compound	symmetry	system	measured	theory	result
HfNbNiSi$_{2}$	C2/m	-	-	r2SCAN	lattice parameter a 9.493 Å; unit cell dimension b 3.819 Å; lattice parameter c 9.279 Å; D$_{calc}$ 8.668 g/cc; mean nearest-neighbor separation 2.413 Å; interaxial angle β in the conventional cell 118.4 degrees
Sn$_{3}$Pt$_{2}$S$_{10}$	C2/m	$\mathrm{Br_{S}}$ (site 1 of 5), 1 in every 30 substituted	-	r2SCAN+D3(BJ)	lattice parameter a 13.36 Å; unit cell dimension b 3.620 Å; lattice parameter c 13.66 Å; average distance from the dopant site to its 3 nearest neighbors 2.840 Å; relative change in volume per atom 0.801 %
Bi$_{2}$OS$_{2}$	P4/nmm	$\mathrm{Sb_{Bi}}$ (4-fold site), 5% Sb-doped	-	HSE06+D3	lattice parameter a 3.925 Å; lattice parameter c 13.96 Å; average distance from the dopant site to its 4 nearest neighbors 2.156 Å; relative change in volume per atom -0.189 %
BaSiO3	R-3m	-	BaSiO3 (P212121): density 4.4 g/cm³ (given as specific gravity)	HSE06	lattice parameter a 5.535 Å; lattice parameter c 19.93 Å; D$_{calc}$ 6.032 g/cc; mean nearest-neighbor separation 2.003 Å; mean interatomic distance between barium and its 12 nearest neighbouring atoms 2.807 Å
squaric acid (C$_{2}$HO$_{2}$)	-	-	-	r2SCAN+D3(BJ)	lattice parameter a 6.073 Å; unit cell dimension b 5.105 Å; lattice parameter c 6.085 Å
BaScTe3	C2/m	-	-	PBEsol	lattice parameter a 14.53 Å; unit cell dimension b 6.002 Å; lattice parameter c 8.379 Å; D$_{calc}$ 5.335 g/cc; mean nearest-neighbor separation 2.910 Å; interaxial angle β in the conventional cell 105.7 degrees
hexagonal gadolinium sesquioxide	-	-	Gd2O3 (cubic D5_3, Ia-3): density 7.407 g/cm³	PBEsol	lattice parameter a 3.702 Å; lattice parameter c 5.835 Å; D$_{calc}$ 8.691 g/cc; mean nearest-neighbor separation 2.297 Å; minimum nearest-neighbour distance 2.227 Å
MgTiCu$_{4}$	F-43m	$\mathrm{Hf_{Ti}}$, 1 in every 4 substituted	-	r2SCAN	lattice parameter a 6.900 Å; average distance from the dopant site to its 16 nearest neighbors 2.911 Å; relative change in volume per atom 1.093 %